Computed values

PBEsol run on Ta9C5 (R-3m), (02-21) surface finished: specific surface energy = 3.26 J m⁻²
r2SCAN+U run on Ag₂As₂FeMn₃Ni₃O₂₄P₄Pt (C2, #5) finished: magnetic moment per atom = 0.00 Bohr magnetons per atom
r²SCAN run on As₂MgO₆ (P-31m, #162), temperature: 300 finished: lattice thermal conductivity along the most conductive direction at 300 K (BTE, r2SCAN) = 24.73 W/(m K), isotope-pure κ_ph at T = 300 K, averaged over directions (BTE, r2SCAN) = 19.79 W/(m K), τ_4ph⁻¹/τ_tot⁻¹ for heat-carrying modes (r2SCAN-BTE, T = 300 K) = 4.1 %, r2SCAN BTE mean free path Λ_50 at 50% thermal conductivity accumulation at 300 K = 45.6 nm, κ_L along a at 300 K (BTE, r2SCAN) = 24.73 W/(m K), κ_L along b at 300 K (r2SCAN, phonon BTE) = 24.73 W/(m K)
r²SCAN run on Zr2BeP2 (P63/mmc) finished: formation enthalpy = -1.14 eV/atom